Q: What does SevenNet-l3i5 (machine-learned potential) give for the (110) surface of CaSO4 (F-43m) (6.0 Å film)?
A: The surface energy per unit area is 0.2 J m⁻².

Q: What does r²SCAN give for the (001) facet of B1 AgCl (22.2 Å film)?
A: The surface energy per unit area is 0.2 J m⁻².

Task: estimate the PBE+D2 result for the (0001) surface of FeCo2 (P-3m1) (6.1 Å film) (remark: doubtful: it includes the strain energy of another functional's geometry).
Answer: surface energy per unit area 3.0 J m⁻²

Q: What does PBE+U give for the (100) facet of MgZnO<sub>2</sub> (No. 65) (15.7 Å film) (remark: doubtful: it includes the strain energy of another functional's geometry)?
A: The surface energy per unit area is 2.9 J m⁻².

Task: estimate the PET-MAD-S 1.6 (machine-learned potential) result for the (110) facet of Na<sub>3</sub>Cu<sub>2</sub>F<sub>5</sub> (No. 139) (4.8 Å film).
Answer: surface energy per unit area 0.3 J m⁻²

Q: What does PET-OMat-S (machine-learned potential) give for the (110) surface of HfIrSi2 (Pmn21) (9.9 Å film)?
A: The surface energy per unit area is 1.3 J m⁻².

Task: estimate the LDA result for the (110) facet of chalcopyrite CuInS<sub>2</sub> (5.8 Å film) (remark: doubtful: it includes the strain energy of another functional's geometry).
Answer: surface energy per unit area 0.6 J m⁻²

Task: estimate the MACE-MPA-0 (machine-learned potential) result for the (10-10) surface of HfTa2C3 (P-3m1) (5.5 Å film).
Answer: surface energy per unit area 3.4 J m⁻²

Task: estimate the MACE-MPA-0 (machine-learned potential) result for the (001) facet of CoNiGeSi (No. 11) (17.5 Å film).
Answer: surface energy per unit area 1.4 J m⁻²

Q: What does r²SCAN+D3(BJ) give for the (100) facet of body-centered tetragonal ZnO (5.5 Å film)?
A: The surface energy per unit area is 0.9 J m⁻².

Task: estimate the r²SCAN result for the (001) surface of TiGeSi (P2/c) (4.3 Å film) (remark: doubtful: it includes the strain energy of another functional's geometry).
Answer: surface energy per unit area 1.6 J m⁻²

Task: estimate the PET-OMAD-S (machine-learned potential) result for the (11-20) surface of PbSnS2 (R-3m) (6.3 Å film).
Answer: surface energy per unit area 0.6 J m⁻²

Q: What does PET-OMAD-S (machine-learned potential) give for the (001) facet of ZrTi<sub>4</sub>N<sub>5</sub> (No. 87) (8.7 Å film)?
A: The surface energy per unit area is 1.3 J m⁻².

Task: estimate the r²SCAN result for the (110) facet of zinc-blende GaAs (No. 216) (8.0 Å film) (remark: doubtful: it includes the strain energy of another functional's geometry).
Answer: surface energy per unit area 0.7 J m⁻²
Experimentally, it has a surface energy of 0.86 J/m² (zinc-blende, (110) face).

Task: estimate the r²SCAN result for the (110) facet of zinc-blende GaP (15.6 Å film) (remark: doubtful: it includes the strain energy of another functional's geometry).
Answer: surface energy per unit area 0.9 J m⁻²
Experiment gives it a surface energy of 1.9 J/m² (zinc-blende, (110) face).

Q: What does GGA-PBEsol give for the (100) facet of Mg<sub>6</sub>SiSnGe (No. 44) (6.9 Å film) (remark: doubtful: it includes the strain energy of another functional's geometry)?
A: The surface energy per unit area is 0.8 J m⁻².

Task: estimate the r²SCAN result for the (100) facet of WMoSi<sub>4</sub> (No. 65) (9.1 Å film).
Answer: surface energy per unit area 2.4 J m⁻²

Q: What does GGA-PBE give for the (10-10) facet of Sc<sub>2</sub>Pb (No. 194) (8.9 Å film)?
A: The surface energy per unit area is 1.0 J m⁻².

Task: estimate the PBE+D3(BJ) result for the (11-20) surface of CsRbH2 (R-3m) (6.6 Å film).
Answer: surface energy per unit area 0.3 J m⁻²

Q: What does r²SCAN give for the (11-20) facet of GeC<sub>5</sub> (No. 156) (4.1 Å film)?
A: The surface energy per unit area is 1.5 J m⁻².

Task: estimate the r²SCAN+D3(BJ) result for the (11-20) facet of Mg<sub>2</sub>SSe (No. 156) (8.3 Å film) (remark: doubtful: it includes the strain energy of another functional's geometry).
Answer: surface energy per unit area 0.7 J m⁻²

Q: What does SevenNet-0+D3(BJ) (machine-learned potential) give for the (10-10) facet of wurtzite AlN (No. 186) (5.4 Å film)?
A: The surface energy per unit area is 2.4 J m⁻².

Q: What does optB88-vdW give for the (11-20) facet of BaCaGa<sub>4</sub>P<sub>4</sub> (No. 164) (7.9 Å film) (remark: doubtful: it includes the strain energy of another functional's geometry)?
A: The surface energy per unit area is 0.9 J m⁻².

Task: estimate the MACE-MPA-0 (machine-learned potential) result for the (001) facet of HfZrO<sub>4</sub> (No. 4) (10.5 Å film).
Answer: surface energy per unit area 2.3 J m⁻²

Task: estimate the GGA-PBEsol result for the (110) facet of GeSe<sub>2</sub> (No. 122) (10.7 Å film) (remark: doubtful: it includes the strain energy of another functional's geometry).
Answer: surface energy per unit area 0.5 J m⁻²

Q: What does GGA-PBE give for the (10-10) facet of Zn<sub>2</sub>SSe (No. 186) (6.8 Å film)?
A: The surface energy per unit area is 0.4 J m⁻².

Q: What does rigid-ion Morse (force field) give for the (100) facet of α-PbO2-type GeO<sub>2</sub> (No. 60) (4.4 Å film)?
A: The surface energy per unit area is 2.7 J m⁻².

Task: estimate the GGA-PBE result for the (11-20) facet of gamma-MoC (7.3 Å film).
Answer: surface energy per unit area 3.3 J m⁻²

Task: estimate the LDA result for the (010) facet of Fe<sub>3</sub>Co (No. 65) (8.1 Å film) (remark: doubtful: it includes the strain energy of another functional's geometry).
Answer: surface energy per unit area 2.9 J m⁻²

Q: What does PET-OMat-S (machine-learned potential) give for the (001) facet of PtNi<sub>3</sub> (No. 15) (5.5 Å film)?
A: The surface energy per unit area is 2.2 J m⁻².

Task: estimate the GGA-PBE result for the (001) facet of r-TiAl<sub>2</sub> (6.0 Å film) (remark: doubtful: it includes the strain energy of another functional's geometry).
Answer: surface energy per unit area 1.6 J m⁻²

Task: estimate the GGA-PBEsol result for the (100) facet of TiNbO<sub>4</sub> (No. 65) (6.6 Å film) (remark: doubtful: it includes the strain energy of another functional's geometry).
Answer: surface energy per unit area 0.7 J m⁻²